Q: What does ωB97M-V/C-PCM//B3LYP-D4 give for the rupture of the Si–N linkage of Si(NH₂)₃-NH₂, a molecular model of silicon nitride, by HF together with H₃PO₄ in aqueous medium (3 extra explicit water molecules, etchant 1 M with components pre-complexed, second non-lowest alternative, associative route) (remark: this method missed its lab check; rough, as a constrained structure stands in for a saddle; ωB97M-V's Si-N barriers are far below those from measured etch rates)?
A: The ΔG‡(25 °C, largest rise from reactants or any earlier minimum) is 39.8 kJ/mol.

Task: estimate the LC-ωPBE-D3(BJ)/SMD//B3LYP-D4 result for AlF₂(H₂O)–NHAl(OH)₂(H₂O) + H2O (aqueous Al–N cleavage, AlN cluster model) (hydrolysis pathway, in pure water, 3 extra water molecules treated explicitly) (remark: this method missed its lab check; the metal has fewer neighbors than in many solids, so may react far more easily than its film; the metal may hold too few waters; ωB97M-V's barriers on metals are below measured ones; forms with a further bridge, which can be much lower, were left out).
Answer: ΔG‡(25 °C, largest rise from reactants or any earlier minimum) 62.1 kJ/mol and decadic logarithm of the Eyring–Polanyi rate per bond in s⁻¹ at 25 °C in neat water 1.9